Simulation summary

RPBE on r2SCAN geometries predicts that the Be_Ta defect in TaN [P-6m2] (chemical-potential range limited by precipitation of the pure elements or by vacancies forming spontaneously, without other compounds as competing phases) (remark: not checked against measurements) has a solution energy of Be under Ta-rich conditions, relative to bulk Be of 3.13 eV and a solution energy of Be under N-rich conditions, relative to bulk Be of 1.24 eV.
BEEF-vdW on rev-vdW-DF2 geometries predicts that an ordered monolayer of the alkyne C14H26 (R-C≡CH → RCC* + ½ H2, R = dodecyl) on adsorbate-free Au(111) surface (packing density 5.49 molecules/nm², 2 per supercell) (remark: this kind of calculation missed its lab check; such changes were mostly too negative; without the herringbone reconstruction) has a work-function modification Δϕ due to the coating of -2.05 eV.
DD-r2SCAN gives the C_O-Hf_Si associate in α-quartz SiO2 (lowest-energy structure taken separately for each charge) (remark: depends on the cell's size; the pair may not be bound; its two charges lie on unlike sites or axes; not checked against measurements) an E(+1/0) - E_VBM of 4.53 eV, a pressure coefficient of the (+1/0) charge transition level with respect to the valence band edge of 113 meV/GPa and a d[E_C − ε(+1/0)]/dP of 16 meV/GPa.
HISS predicts that an ordinary Si-N bond near the interface of Si3N4 with Si(001) (0.5 Å into the Si from interface 1, total charge 0, reaction: among the atoms of Si-N + HF, a step that breaks F-H and forms Si-F and N-H) (remark: one path at one site in one model; not checked against measurements) has an energy of the final state relative to the initial state of -0.15 eV.
PW6B95-D3(BJ)//ωB97X-D3(BJ) predicts that an intermediate of the gas-phase ligand exchange Nb(N(CH3)2)5 + Al(CH3)3 → Nb(N(CH3)2)4(CH3) + Al(N(CH3)2)(CH3)2 (singlet state, off-pathway, with both old and new bonds present) (remark: not checked against measurements) has an enthalpy relative to the separated reactants at 298 K of -87.5 kJ mol⁻¹.
r2SCAN molecular dynamics gives the recoil ejection of HfF4 from the surface of monoclinic HfO2(-111), initially bare, with O replaced by 2 F at 5.3 per nm² (kick along the outward surface normal applied to HfF4 as a unit, bridging ligands included, 3 Hf-O, 1 Hf-F and 4 F-Hf surface bonds, Hf 1.86 Å beneath the topmost atom, 1.31 nm² supercell, T = 0 K) (remark: not checked against measurements; may be off, as the trajectory didn't conserve energy well; the threshold for a recoil of one of its atoms alone could be quite different) a recoil energy threshold for removal of Hf as HfF3 of 15.5 eV.
CCSD(T)//PBE0-D3(BJ) gives the gas-phase reaction CH2CCHNH2 → CH2CCH + NH2 (remark: not checked against measurements) an enthalpy change for the reaction at 298 K of 318.2 kJ mol⁻¹.
r2SCAN on HSE06 geometries gives the Tc_Ti defect in rutile TiO2 [P42/mnm] (charge +2, spin 1/2, about C2 symmetry, nucleus: O with 1 Tc at 1.89 Å and 2 Ti at 2.04 to 2.07 Å, 1.89 Å from the atom with the most spin, mean of 4 alike) (remark: in a test radical the isotropic part was over 25% off the all-electron value) a ¹⁷O isotropic hyperfine coupling constant of -4.24 MHz and a uniaxial hyperfine constant b of the oxygen-17 nucleus (A∥ = a + 2b) of -10.7 MHz.
LAK on r2SCAN geometries gives a Zn atom (bonded to 4 O and 1 H; to 4 O without the defect; 1.96 Å from the defect) at an O vacancy holding one H (charge +1; as H on metal; the missing O was bonded to 2 In, 1 Ga and 1 Zn; nearest metals Ga at 1.9 Å, Zn at 2.1 Å, In at 2.3 Å, In at 2.7 Å and In at 3.2 Å) in amorphous indium gallium zinc oxide with an atomic ratio of In:Ga:Zn = 3:2:1 (remark: such values missed their lab check; a learned potential made the glass) a ⁶⁷Zn quadrupole coupling C_Q (eQV_zz/h) of 21.1 MHz.
rev-vdW-DF2 gives adsorbed CN on Al/Cu-terminated θ-CuAl2(101) (1.41 nm² surface supercell) (remark: not checked against measurements) an adsorbate formation energy, averaged over all adsorbates at 0.7/nm², with respect to CH4(g), NH3(g) and H2(g) of 2.38 eV.
HSE06 on r2SCAN+rVV10 geometries gives polar orthorhombic (Pca21) HfO2 with Sc on 6.25% of the cation sites and compensating vacancies on 1.56% of the O sites (clamped to the polar phase's (111) plane at 0% biaxial strain, in its own lowest orientation, one quasi-random Hf30Sc2O63 cell) (remark: not checked against measurements) a calculated band-gap energy (counting any defect levels) of 5.07 eV.
LAK ΔSCF on r2SCAN geometries predicts that a Ga atom (neighbours O at 1.86, 1.88 and 1.92 Å; H at 1.54 Å; nearest metal Ga at 3.16 Å; 1.54 Å from the defect) at an O vacancy holding one H (charge -1; as H on metal; the missing O was bonded to 1 In and 2 Ga; nearest metals Ga at 1.7 Å, In at 1.9 Å, Ga at 2.1 Å, Ga at 3.1 Å and Ga at 3.6 Å) in indium gallium oxide (amorphous, 1 In per 5 Ga) (remark: not checked against measurements; a learned potential made the glass; metals trap two of the electrons, and in HSE06 such forms are almost never as stable as charge +1; without the cell's charged background, about 0.2 eV higher per unit of positive charge) has a XPS chemical shift ΔE_b of the Ga 2p level relative to its mean in the defect-free film of -0.26 eV.